DFT results

- Na3Mg2NbO6 (Fddd): DFT-r2SCAN formation energy -2.60 eV/atom
- manganese(II) phosphate (P2₁/c): DFT-HSE06 formation energy -2.31 eV/atom; vs lab value: Mn3(PO4)2 (phase not stated): formation enthalpy = -756 kcal/mol (298 K)
- monoclinic Nb₆C₅ (C2/m): DFT-r2SCAN density 7.62 g/cm³, energy above competing phases -66 meV/atom, cohesive energy 7.66 eV/atom, states at Fermi level 0.36 per eV per atom
- Ag1 Al1 Cd1 Te3 (Cm): QSGW with the vertex band gap by QSGW with the vertex 1.71 eV, least direct gap by QSGW with the vertex 1.71 eV
- Cs1 Li1 S4 W1 (I4̄): HSE06+D3 net magnetic moment 0.00 μB/atom
- Ba8 Cu8 K1 P8 (P2/m): r2SCAN+rVV10 density 5.11 g/cm³, energy above competing phases 30 meV/atom, cohesive energy 4.04 eV/atom, states at Fermi level 0.15 per eV per atom
- Ba1 Hg1 Te2 (0 1 0) (Pca2₁): r2SCAN+rVV10 surface energy 0.37 J/m2
- vanadium pentoxide (Pnma): DFT-r2SCAN density 3.51 g/cm³, cohesive energy 5.80 eV/atom; vs lab value: V2O5 (Pmmn): cohesive energy = 5.6292 eV per atom (0 K); V2O5 (orthorhombic, Pmmn): density = 3.35 g/cm³
- Mg14NiSn16SiP32 (P1): r2SCANh density 3.54 g/cm³, energy above competing phases 34 meV/atom
- Ga1 Rb1 S5 Zn3 (P222₁): DFT-HSE06 calculated least direct gap 2.99 eV
- B11 Ti6 Tl1 (R3̄m): DFT-PBEsol net magnetic moment 0.00 μB/atom
- ordered Ga₀.₅Al₀.₅BO₃ (R3̄), interstitial chlorine atom: r2SCAN+rVV10, against HSE06's band edges defect's donor level, below the conduction-band bottom 3.75 eV, defect's acceptor level, above the valence-band top 3.40 eV, defect's deepest level, from the nearer band edge 3.40 eV
- scandium aluminate perovskite (Pnma), gap: G0W0, wavelength: 193, thickness: 500: r2SCAN with independent particles and G0W0's gap, at long wavelengths long-wave refractive index by independent particles 1.88, long-wave birefringence by independent particles 0.041
- C4 I2 Y3 (C2): rev-vdW-DF2 formation energy -0.72 eV/atom
- Al1 Co2 Nb2 Sb1 (P4̄m2): DFT-r2SCAN density 7.59 g/cm³, energy above competing phases 60 meV/atom, cohesive energy 5.09 eV/atom
- K2 Nb3 Se6 (P6₃/mcm): DFT-PBEsol net magnetic moment 0.00 μB/atom
- Ag1 Ba2 O3 (Immm), neutral barium vacancy defect: r2SCAN+rVV10 change of the net moment by a vacancy 0.00 μB
- ordered Ge₀.₅Si₀.₅O₂ (C222₁): DFT-PBEsol volume 14.6 Å³/atom
- Hf1 Lu7 O48 Sb1 W11 (P1), neutral oxygen vacancy defect: DFT-r2SCAN change of the net moment by a vacancy 0.00 μB
- ordered Sn₀.₁Ge₀.₉ (P1̄): r2SCAN+rVV10 shear modulus 51 GPa, Young's modulus 122 GPa
- Sc2 Si2 Tc1 (P4/mbm): DFT-r2SCAN formation energy -0.82 eV/atom
- ThTaN3 (Pmn21), (211) surface: DFT-PBEsol surface energy 1.63 J/m2
- Tl4V2O7 (P-3m1): DFT-HSE06 calculated least direct gap 3.29 eV, calculated band gap with spin-orbit coupling 3.02 eV
- K2 O10 Ti5 (Cmcm): SCAN (remark: the magnetic order is undecided) net magnetic moment 0.12 μB/atom